Within DFT-r2SCAN, Na$_2$YOsO$_6$ (P2$_1$/c, no. 14) is found to have a total magnetic moment per atom of 0.00 Bohr magnetons per atom.

Within DFT-r2SCAN, Ti$_4$Nb$_2$C$_3$S$_3$ (C2/c, no. 15) is found to have a closest Ti–C contact distance of 2.14 Å, a closest Nb–C contact distance of 2.16 Å and a closest Ti–S contact distance of 2.52 Å.

ScPdCuAu (F-43m) was studied in DFT-r2SCAN, where its average net Bader charge per Sc atom equals 1.68 e, its average net Bader charge per Pd atom equals -0.74 e, its average net Bader charge per Cu atom equals 0.08 e and its average net Bader charge per Au atom equals -1.03 e.

Within DFT-r2SCAN, Co8Al (I4/mmm) is found to have an electron occupation of the 3d subshell per cobalt atom of 7.8, an occupied Co 3d band center relative to the Fermi level of -2.84 eV, an electron occupation of the 3p subshell per aluminum atom of 2.7 and an occupied Al 3p band center relative to the Fermi level of -4.34 eV.

Within DFT-HSE06, Li$_2$Ag$_3$PuO$_6$ (C2/m, no. 12) is found to have a theoretical minimum vertical gap between the valence and conduction bands of 1.78 eV.

Within r²SCAN+U, MnKO2 (P2_1/m) is found to have a closest Mn–O contact distance of 1.91 Å and a closest K–O contact distance of 2.62 Å.

MgZr$_2$Mn (P4/mmm, no. 123) was studied in DFT-r2SCAN, where its modulus of rigidity equals 41.5 GPa, its elastic modulus equals 104 GPa, its lateral contraction ratio ν equals 0.25, its ρ$_{calc}$ equals 5.19 g/cm³, its bulk modulus equals 70.1 GPa and its universal anisotropy index A^U equals 0.94.

Within DFT-r2SCAN, Ca$_2$ZnPtO$_6$ (P2$_1$/c, no. 14) is found to have a stiffness coefficient c$_{44}$ of 78.1 GPa, a stiffness coefficient c$_{55}$ of 57.3 GPa, a stiffness coefficient c$_{66}$ of 40.6 GPa, a stiffness coefficient c$_{15}$ of 4.3 GPa, a stiffness coefficient c$_{25}$ of 1.7 GPa and a stiffness coefficient c$_{35}$ of 2.0 GPa.